## rhombohedral LaO<sub>14</sub>Y<sub>3</sub>Zr<sub>4</sub> [R-3m]
r2SCAN meta-GGA results
La<sub>2</sub>Zr<sub>2</sub>O<sub>7</sub>–Y<sub>2</sub>Zr<sub>2</sub>O<sub>7</sub> mixing energy (Fd-3m endmembers as reference): 3.553 meV per atom